r2SCAN+rVV10 gives the reaction Si-N + H2 → Si-H + H-N of one molecule with one Si-N bond in amorphous SiCN:H with a hydrogen content of 39 at.% (simulation cell Si₃₆N₂₂C₂₈H₅₄) (one typical scissile bond (1.73 Å), attack at Si bearing 2 N and 2 C, leaving-group N attached to 1 H and 2 Si at 121° and 123° to the scissile bond) (remark: this method missed its lab check on reaction energies; the glass is a bond-switching model) a free energy change of the reaction at 25 °C with every gaseous species at 1 bar of 1.73 eV, a free energy change of the reaction at 400 °C with every gaseous species at 1 bar of 2.19 eV and a free energy change of the reaction at 900 °C with every gaseous species at 1 bar of 2.82 eV.
r2SCAN+rVV10 gives the reaction Si-CH3 + H2 → Si-H + CH4 of one molecule with one Si-CH3 bond in OSG network (SiCOH) of composition Si₂₇C₁₈O₄₅H₅₄ with 1.5 silicon atoms per CH3 group (scission of one 1.83 Å bond chosen for its low-lying transition state, with 3 O and 1 C around the attacked silicon and 3 H and 1 Si around the leaving carbon, whose other bonds lie 110°, 111° and 113° from it) (remark: this method missed its lab check on reaction energies; the glass is a bond-switching model) a reaction free energy (25 °C, 1 bar of each gas, by-product in the gas phase) of 0.02 eV, a reaction free energy (400 °C, 1 bar of each gas, by-product in the gas phase) of -0.04 eV and a reaction free energy (900 °C, 1 bar of each gas, by-product in the gas phase) of -0.05 eV.